DFT results

Q: What does DFT-PBEsol give for the vanadium cobalt nickel silicide V₄CoNi₃Si₄ (space group #25) (remark: without LO-TO splitting)?
A: The top zone-centre optical mode is 395 cm^-1.

Q: What does Stillinger-Weber (force field) give for the cadmium mercury zinc telluride Cd₃Hg₂ZnTe₆ (space group #8) (remark: without LO-TO splitting)?
A: The top zone-centre optical mode is 254 cm^-1.

Task: estimate the PET-MAD-S 1.6 (machine-learned potential) result for InAl₅P₂Bi₄ (space group #8) (remark: without LO-TO splitting).
Answer: top zone-centre optical mode 385 cm^-1

Task: estimate the DFT-PBEsol result for Tl3MnCl5 (space group I4/mcm) (remark: without LO-TO splitting).
Answer: top zone-centre optical mode 298 cm^-1

Task: estimate the MACE-MPA-0 (machine-learned potential) result for AgCu5P (space group P4/mmm) (remark: without LO-TO splitting).
Answer: top zone-centre optical mode 306 cm^-1

Q: What does PET-OMat-S (machine-learned potential) give for the tantalum aluminum nitride TaAlN (space group #129) (remark: without LO-TO splitting)?
A: The top zone-centre optical mode is 635 cm^-1.

Task: estimate the MACE-MPA-0 (machine-learned potential) result for SnGe₂O₆ (space group #162) (remark: without LO-TO splitting).
Answer: top zone-centre optical mode 689 cm^-1

Task: estimate the SevenNet-l3i5 (machine-learned potential) result for the Y-Pd-Zn compound Y₂PdZn (space group #123) (remark: without LO-TO splitting).
Answer: top zone-centre optical mode 162 cm^-1

Task: estimate the r2SCAN+D3(BJ) result for XeF₄ (space group #87) (remark: without LO-TO splitting).
Answer: top zone-centre optical mode 534 cm^-1

Task: estimate the SevenNet-0 (machine-learned potential) result for the iron cobalt arsenide FeCoAs (space group #189) (remark: without LO-TO splitting).
Answer: top zone-centre optical mode 250 cm^-1

Task: estimate the PET-OMat-S (machine-learned potential) result for the Zr-Rh compound Zr₃Rh (space group #223) (remark: without LO-TO splitting).
Answer: top zone-centre optical mode 233 cm^-1

Task: estimate the DFT-PBEsol result for GeC (space group R3m) (on the lattice of SiC) (remark: without LO-TO splitting).
Answer: top zone-centre optical mode 906 cm^-1

Q: What does PET-OMat-S (machine-learned potential) give for PdFe8Pt3 (space group P2/m) (remark: without LO-TO splitting)?
A: The top zone-centre optical mode is 252 cm^-1.

Task: estimate the SevenNet-l3i5+D3(BJ) (machine-learned potential) result for Rb₅RhTeO₂ (space group #123) (remark: without LO-TO splitting).
Answer: top zone-centre optical mode 612 cm^-1

Q: What does PET-OMat-S (machine-learned potential) give for the Cu-In compound CuIn₄ (space group #88) (remark: without LO-TO splitting)?
A: The top zone-centre optical mode is 150 cm^-1.

Q: What does DFT-r2SCAN give for the lanthanum rhodium iron arsenide La₂Rh₄FeAs₃ (space group #115) (remark: without LO-TO splitting)?
A: The top zone-centre optical mode is 253 cm^-1.

Q: What does DFT-r2SCAN give for CdPb2SnS4 (space group C2/m) (remark: without LO-TO splitting)?
A: The top zone-centre optical mode is 244 cm^-1.

Task: estimate the SevenNet-0 (machine-learned potential) result for the hafnium aluminum gallium nitride Hf₆AlGaN₂ (space group #38) (remark: without LO-TO splitting).
Answer: top zone-centre optical mode 493 cm^-1

Q: What does PET-OMAD-S+D3(BJ) (machine-learned potential) give for Bi₇SbTe₁₂ (space group #6) (remark: without LO-TO splitting)?
A: The top zone-centre optical mode is 152 cm^-1.

Q: What does MACE-MPA-0 (machine-learned potential) give for the Ir-Pd-Ni compound IrPd₅Ni₆ (space group #25) (remark: without LO-TO splitting)?
A: The top zone-centre optical mode is 245 cm^-1.

Q: What does MACE-MPA-0 (machine-learned potential) give for V4W3 (space group R-3m) (remark: without LO-TO splitting)?
A: The top zone-centre optical mode is 251 cm^-1.

Task: estimate the DFT-PBEsol result for the Ag-In-Sn compound AgInSn (space group #216) (remark: without LO-TO splitting).
Answer: top zone-centre optical mode 139 cm^-1

Task: estimate the HSE06+D3 result for tetragonal CHN (P = 0.5 GPa) (remark: without LO-TO splitting).
Answer: top zone-centre optical mode 3206 cm^-1

Task: estimate the PET-OMat-S (machine-learned potential) result for InAl3SbAs3 (space group P3m1) (remark: without LO-TO splitting).
Answer: top zone-centre optical mode 352 cm^-1

Q: What does r2SCAN+D3(BJ) give for C₉H₅N (space group #2) (remark: without LO-TO splitting)?
A: The top zone-centre optical mode is 3212 cm^-1.

Task: estimate the PET-OMat-S (machine-learned potential) result for the Co-Ag-Cu compound Co₂AgCu₃ (space group #123) (remark: without LO-TO splitting).
Answer: top zone-centre optical mode 257 cm^-1

Q: What does MACE-MPA-0 (machine-learned potential) give for InLaGe2O7 (space group C2/m) (remark: without LO-TO splitting)?
A: The top zone-centre optical mode is 786 cm^-1.

Q: What does PET-MAD-S 1.6 (machine-learned potential) give for CsKPH₅ (space group #8) (remark: without LO-TO splitting)?
A: The top zone-centre optical mode is 2094 cm^-1.

Q: What does MACE-MPA-0 (machine-learned potential) give for Ca2PtNi3 (space group R-3m) (remark: without LO-TO splitting)?
A: The top zone-centre optical mode is 209 cm^-1.

Task: estimate the DFT-PBEsol result for the Ag-Pb compound Ag₄Pb (space group #166) (remark: without LO-TO splitting).
Answer: top zone-centre optical mode 174 cm^-1

Task: estimate the EAM (force field) result for Co2Cu4Al (space group C2/m) (remark: doubtful: it relaxed to a cell whose proportions differ from the given one's by over 8%; without LO-TO splitting).
Answer: top zone-centre optical mode 300 cm^-1

Q: What does SevenNet-0 (machine-learned potential) give for the Mg-Pt-Zn compound Mg₃Pt₃Zn₂ (space group #71) (remark: without LO-TO splitting)?
A: The top zone-centre optical mode is 291 cm^-1.